Task: estimate the r²SCAN+rVV10 result for the etch step *RuO3 + *Cl → RuO3Cl(g) (the Ru is an adatom, and takes Cl from the terrace) on Ru(0001) with 4.0 Cl/nm² on the terrace (cell area 1.01 nm²) (remark: not checked against measurements; a higher saddle may lie on the way; a lower path may exist; a structure isn't fully relaxed; the product is barely a minimum).
Answer: ETS − E_products(ads) 0.01 eV

Task: estimate the HSE06-D3(BJ)//r²SCAN+rVV10 with a ωB97M-V cluster correction result for the etch step (*Si)2(*SiCl)SiCl + NH3(g) → (*Si)2(*SiCl)Si(NH2) + HCl(g) (NH3 replacing Cl) on Cl-Si(100) surface (2×1, 1 Cl on each dimer atom) (in-plane cell area of 1.18 nm²) (remark: r2SCAN+rVV10 missed its lab check on barriers; a higher saddle may lie on the way; the saddle covers only a later part of the step; the saddle covers only part of the step).
Answer: transition-state energy relative to the adsorbed products 0.26 eV

Q: What does HSE06-D3(BJ)//r²SCAN+rVV10 give for the etch step *Ti + *OH + HBr(g) → *Ti-Br + H2O(g) (HBr turning OH into H2O) on anatase TiO2(001) hydroxylated to 4.7 terminal OH per nm² (cell area 1.28 nm²) (remark: not checked against measurements; a barrierless path may exist; a higher saddle may lie on the way; the saddle covers only a later part of the step; the saddle covers only part of the step)?
A: The ETS − E_products(ads) is 0.40 eV.

Task: estimate the RPBE//r²SCAN+rVV10 result for the etch step *HfF4 + *O + HF(g) + H2O(g) → *HfF4-F + *O-H + H2O(g) (HF splitting its H-F bond over HfF4 and O, with H2O as the proton's relay) on amorphous HfO2 with 6.7 F/nm² (bonded neighbors of one Hf in the initial state: O (1.96, 2.03, 2.03 Å), F (2.16, 2.18, 2.25, 2.43 Å), lateral cell area 1.19 nm²) (remark: not checked against measurements; a barrierless path may exist; a higher saddle may lie on the way; one patch of a glass that a learned potential made; one site of one small amorphous model; other bonds change too; the product isn't quite the equation's; the saddle covers only a later part of the step; the saddle covers only part of the step; the surface is metastable, as it has a lower form).
Answer: ETS − E_products(ads) 0.37 eV

Task: estimate the LC-ωPBE result for a Ga dangling bond (backed by three N) near the interface of SiO2 on the polar faces of Al0.25Ga0.75N (0.6 Å into the Al0.25Ga0.75N from interface 1, the metal face, (0001), of Al0.25Ga0.75N against SiO2, total charge 0, reaction: among the atoms of Ga• + HF, a step that breaks O-H and forms O-H) (remark: one path at one site in one model; a more direct path may be much lower; not checked against measurements).
Answer: reverse energy barrier 0.92 eV

Task: estimate the r2SCAN result for an undercoordinated Si atom with three O neighbours near the interface in model 2 of SiO2 on Si(001) (2.6 Å into the amorphous SiO2 from interface 1, total charge 0, reaction: Si-H → bare Si + H on a nearby anion) (remark: one path at one site in one model; the products have a lower arrangement; the same calculation in HSE06 missed its lab check).
Answer: reverse energy barrier 0.77 eV and reaction energy (negative = exothermic) 2.82 eV

Task: estimate the RPBE result for V_O near the a-SiO2/1L-MoS2 interface (2.5 Å into the amorphous SiO2 from interface 1, total charge 0, reaction: Si-Si + H2O → Si-OH + H-Si) (remark: one path at one site in one model; not checked against measurements).
Answer: reverse energy barrier 3.06 eV

Task: estimate the HSE06 result for a regular Zn-O bond near the interface of amorphous HfO2 on amorphous InGa3Zn2O8 (0.3 Å into the amorphous HfO2 from interface 1, total charge 0, reaction: Zn-O + H2 → Zn-H + H-O) (remark: one path at one site in one model; the bonds that change differ from those named; an end point may not be fully relaxed; may include a change elsewhere in the stack; the end differs between HSE06 and r2SCAN; not checked against measurements).
Answer: reverse energy barrier 0.47 eV and reaction energy (negative = exothermic) -0.41 eV

Task: estimate the HISS result for V_S near the a-Al2O3/1L-MoS2 interface (1.5 Å into the monolayer MoS2 from interface 1, total charge +1, reaction: H in the S vacancy → the vacancy + H on a nearby anion) (remark: one path at one site in one model; an end point may not be fully relaxed; the path dips below its end; not checked against measurements).
Answer: reverse energy barrier 2.80 eV and reaction energy (negative = exothermic) -0.92 eV

Task: estimate the r²SCAN+rVV10 result for the reaction Ge2H6(g) → GeH3* + GeH3* (dissociative adsorption) at the two atoms of one dimer (bare Si and bare Si) on (001)-(2×1) surface of Si0.25Ge0.75, hydrogen-terminated away from the reaction site (surface supercell of 2.51 nm²) (remark: this method missed its lab check on barriers; a lower path may exist; one random arrangement of the alloy; other bonds change too; the product isn't quite the equation's).
Answer: barrier for the reverse reaction 1.42 eV

Task: estimate the r²SCAN+rVV10 result for a Ga dangling bond back-bonded to three As atoms near the HfO2/GaAs(110) interface (1.0 Å into the GaAs from interface 1, the upper (110) face of GaAs against HfO2, total charge 0, reaction: Ga• + H2 → Ga-H + H) (remark: one path at one site in one model; the H2 is bound to the site; the released atom ends up bonded, not free; the products have a lower arrangement; not checked against measurements).
Answer: reverse energy barrier 0.40 eV and reaction energy (negative = exothermic) 0.32 eV

Task: estimate the RPBE result for regular Zn-O bond near the a-Al2O3/a-In3GaZn2O8 interface (0.6 Å into the amorphous In3GaZn2O8 from interface 2, total charge 0, reaction: Zn-O + H2 → Zn-H + H-O) (remark: one path at one site in one model; may include a change elsewhere in the stack; not checked against measurements).
Answer: reverse energy barrier 0.98 eV

Task: estimate the r²SCAN+rVV10 result for the etch step *MoOCl2 + *Cl → MoOCl3(g) (the Mo is an adatom, and takes Cl from the terrace) on Mo(110) with 3.6 Cl per nm² on its terrace (1.12 nm² cell) (remark: not checked against measurements; a higher saddle may lie on the way; the product is barely a minimum; the saddle may be that of another motion).
Answer: ETS − E_products(ads) 0.02 eV

Task: estimate the RPBE result for vacant O site near the boundary between non-crystalline Al2O3 and non-crystalline InGaZn4O7 (6.7 Å into the amorphous InGaZn4O7 from interface 2, total charge 0, reaction: the O vacancy + H2 → 2 H on its cations) (remark: one path at one site in one model; the products have a lower arrangement; not checked against measurements).
Answer: reverse energy barrier 0.69 eV and reaction energy (negative = exothermic) 0.06 eV

Q: What does HISS give for a Si dangling bond (backed by three Si) near the interface of SiO2 on Si0.75Ge0.25(001) strained to Si (0.8 Å into the Si0.75Ge0.25 from interface 2, total charge 0, reaction: Si• + HF → Si-F + H) (remark: one path at one site in one model; the released atom ends up bonded, not free; the products have a lower arrangement; not checked against measurements)?
A: The reverse energy barrier is 1.57 eV and the reaction energy (negative = exothermic) is -0.32 eV.

Q: What does RPBE give for a Si dangling bond (three C back bonds) near the interface of SiO2 with the polar faces of 4H-SiC (0.8 Å into the 4H-SiC from interface 1, the Si face, (0001), of 4H-SiC against SiO2, total charge 0, reaction: Si• + NH3 → Si-NH2 + H) (remark: one path at one site in one model; an end point may not be fully relaxed; more than one step, with one saddle converged; not checked against measurements)?
A: The reverse energy barrier is 0.28 eV.

Task: estimate the HISS result for vacant O site near the boundary between non-crystalline HfO2 and non-crystalline SiO2 (0.8 Å into the amorphous SiO2 from interface 1, total charge +2, reaction: H in the O vacancy + H on a nearby anion → the vacancy + H2) (remark: one path at one site in one model; an end point may not be fully relaxed; may include a change elsewhere in the stack; more than one step, with one saddle converged; the products have a lower arrangement; not checked against measurements).
Answer: reverse energy barrier 1.09 eV

Task: estimate the HSE06-D3(BJ)//r²SCAN+rVV10 result for the etch step (*Si)GeF3 + *Si-F → *Si + *Si + GeF4(g) (GeF4 leaving, with a neighbour's F; once the site has reacted with 2 F2) on Si0.5Ge0.5(100)-2×1 capped with one F per dimer atom (initial first coordination shell of one Ge: F at 1.70, 1.74, 1.75 Å and Si at 2.38 Å, in-plane cell area 1.22 nm²) (remark: r2SCAN+rVV10 missed its lab check on barriers; a higher saddle may lie on the way; a lower path may exist; one random arrangement of the alloy; other bonds change too; the saddle covers only a later part of the step; the saddle covers only part of the step).
Answer: reverse barrier from an intermediate 0.87 eV

Q: What does HSE06-D3(BJ)//r²SCAN+rVV10 give for the etch step (*O)3Hf(OH) + HF(g) → (*O)3HfF + H2O(g) (HF replacing OH; Hf in place of the reacting Si atom) on α-cristobalite SiO2(101) slab terminated by 4.9 single Si–OH groups per nm² of surface (in-plane cell area of 1.63 nm²) (remark: r2SCAN+rVV10 missed its lab check on barriers; a barrierless path may exist; a higher saddle may lie on the way; the saddle covers only a later part of the step; the saddle covers only part of the step)?
A: The transition-state energy relative to the adsorbed products is 0.07 eV.

Task: estimate the RPBE//r²SCAN+rVV10 result for the etch step *In + *OH + HF(g) + HF(g) → *In-F + HF(g) + H2O(g) (HF turning OH into H2O, with a second HF as the proton's relay, with its F going to In) on amorphous InGaZnO4 with 6.9 OH per nm² (1.16 nm² cell) (remark: not checked against measurements; a higher saddle may lie on the way; one patch of a glass that a learned potential made; the saddle covers only a later part of the step; the saddle covers only part of the step; the surface is metastable, as it has a lower form).
Answer: ETS − E_products(ads) 0.10 eV

Q: What does HISS give for an O vacancy near the interface of HfO2/SiO2 on the Si(001) substrate (2.6 Å into the amorphous SiO2 from interface 1, the upper (001) face of Si against SiO2, total charge 0, reaction: among the atoms of Si-Si + HF, a step that breaks F-H and forms Hf-O, O-Hf, Si-H and Si-F) (remark: one path at one site in one model; a more direct path may be much lower; not checked against measurements)?
A: The reverse energy barrier is 4.91 eV.

Task: estimate the rev-vdW-DF2//r²SCAN+rVV10 result for the reaction Ge2H6(g) → GeH3* + GeH3* (dissociative adsorption) at the two atoms of one dimer (bare Ge and bare Ge) on 2×1-reconstructed Ge(001), otherwise H-terminated (surface supercell of 2.56 nm²) (remark: r2SCAN+rVV10 missed its lab check on barriers; other bonds change too; the product isn't quite the equation's).
Answer: barrier for the reverse reaction 0.85 eV

Q: What does ωB97M-V//r²SCAN+rVV10 give for the reaction Ge2H6(g) → GeH3* + GeH3* (dissociative adsorption; GeH3 goes to the Ge atom and GeH3 to the Si atom) at the two atoms of one dimer (bare Si and bare Ge) on otherwise H-terminated Si0.75Ge0.25(001)-(2×1), coherently strained to Si (−1.0% strain) (surface supercell of 2.36 nm²) (remark: r2SCAN+rVV10 missed its lab check on barriers; one random arrangement of the alloy; other bonds change too; the product isn't quite the equation's)?
A: The barrier for the reverse reaction is 1.50 eV.

Q: What does r²SCAN+rVV10 give for a regular Si-O bond near the interface of HfO2/SiO2 on Si0.75Ge0.25(001) strained to Si (0.5 Å into the amorphous SiO2 from interface 1, the upper (001) face of Si0.75Ge0.25 against SiO2, total charge 0, reaction: Si-O + NH3 → Si-NH2 + H-O) (remark: one path at one site in one model; the products have a lower arrangement; not checked against measurements)?
A: The reverse energy barrier is 0.43 eV and the reaction energy (negative = exothermic) is 2.68 eV.

Task: estimate the r2SCAN result for a silicon dangling bond back-bonded to three carbon atoms near the interface of Al2O3 with the (0001) face of 4H-SiC (0.9 Å into the 4H-SiC from interface 1, the Si face, (0001), of 4H-SiC against Al2O3, total charge 0, reaction: Si• + H2 → Si-H + H) (remark: one path at one site in one model; the end was held apart, and is no minimum; a doubtful saddle; no saddle lies above both ends; the H2 is bound to the site; the same calculation in HSE06 missed its lab check).
Answer: reverse energy barrier 0.00 eV

Task: estimate the HSE06 result for an N vacancy near the Si3N4/GaN interface, polar faces of GaN (1.4 Å into the GaN from interface 1, the Ga face, (0001), of GaN against Si3N4, total charge +1, reaction: the N vacancy + H2 → 2 H on its cations) (remark: one path at one site in one model; not checked against measurements).
Answer: reverse energy barrier 1.96 eV

Q: What does LC-ωPBE give for a Si dangling bond (backed by three Si, a centre of the Pb family) near the interface of Si2N2O/Si(001) (0.8 Å into the Si from interface 1, total charge 0, reaction: Si• + HF → Si-F + H) (remark: one path at one site in one model; the released atom ends up bonded, not free; an end point may not be fully relaxed; not checked against measurements)?
A: The reverse energy barrier is 2.13 eV.

Q: What does RPBE//r²SCAN+rVV10 give for the etch step *AlCl + *OH + HCl(g) → *AlCl-Cl + H2O(g) (HCl turning OH into H2O) on chlorinated α-Al2O3(0001), with 5.1 terminal Cl and 5.1 bridging OH per nm² (1.37 nm² cell) (remark: not checked against measurements; the product is barely a minimum)?
A: The ETS − E_products(ads) is 0.01 eV.

Task: estimate the r²SCAN+rVV10 result for the ligand transfer O* + SF4 → O-SF3* + F*, which hands F to a top In atom (originally bonded to 5 O) on bare bixbyite In2O3(111) (1.78 nm² cell) (remark: not checked against measurements; a lower path may exist; other bonds change too; the ligand ends on another atom).
Answer: reverse activation barrier, Ea,rev 1.74 eV

Q: What does rev-vdW-DF2//r²SCAN+rVV10 give for the etch step *GaF + HF(g) → *GaF-F + H (on 1 N) (HF splitting its H-F bond) on GaN(0001), with three F for every four top Ga atoms (at a site where one N atom starts bonded to Ga at 1.95, Ga at 1.95, Ga at 1.95, Ga at 1.97 Å, 1.05 nm² cell) (remark: not checked against measurements; a higher saddle may lie on the way; a lower path may exist; the polar slab has an unscreened field; the saddle covers only a later part of the step; the saddle covers only part of the step)?
A: The reverse activation barrier, Ea,rev is 0.62 eV.

Task: estimate the HISS result for a Ge DB backed by three Ge atoms near the Ge(001)/SiO2 interface (0.7 Å into the Ge from interface 1, total charge +1, reaction: Ge-H + H on an anion → bare Ge + H2) (remark: one path at one site in one model; not checked against measurements).
Answer: reverse energy barrier 0.38 eV

Task: estimate the HSE06 result for regular In-O bond near the a-Al2O3/a-InGaZnO4 interface (3.3 Å into the amorphous InGaZnO4 from interface 2, total charge 0, reaction: In-O + H2O → In-OH + H-O) (remark: one path at one site in one model; may include a change elsewhere in the stack; the products have a lower arrangement; not checked against measurements).
Answer: reverse energy barrier 0.05 eV and reaction energy (negative = exothermic) 0.46 eV